1. InSbSe2Te in No. 160, on the lattice of BiSbSe2Te: PBE+D3(BJ) (remark: without LO-TO splitting) highest zone-center phonon 183 cm-1
2. beta-TiPt, at 3 GPa: AM05+SOC density of states within about 0.2 eV of the Fermi level 1.352 states/eV per atom, mean Fermi velocity 3.829 10⁵ m/s
3. scheelite strontium tungstate: mBJ (remark: doubtful) hole mass (harmonic mean over directions) 3.040 m_e
4. In2Ga2NAs3 in Pm, -0.5% biaxial strain in the (100) plane: LDA volume 21.2 Å³/atom
5. Mn2SbCl in No. 187: HSE largest spin moment on one atom 4.388 μB
6. PbSnBi2 in No. 160, at 6 GPa: GGA-PBE (remark: doubtful) mean Fermi velocity 9.837 10⁵ m/s
7. Ni3Si in Pm-3m, +1% biaxial strain in the (001) plane: GGA-PBEsol mean Fermi velocity 1.671 10⁵ m/s, energy relative to the unstrained cell 2.018 meV/atom, mean in-plane stress, positive in tension 3.252 GPa
8. HfTi3Si4 in P21/m, +3% biaxial strain in the (001) plane, other dimensions held: GGA-PBE density of states within about 0.4 eV of the Fermi level 0.450 states/eV per atom, energy relative to the unstrained cell 26.55 meV/atom, mean in-plane stress, positive in tension 9.000 GPa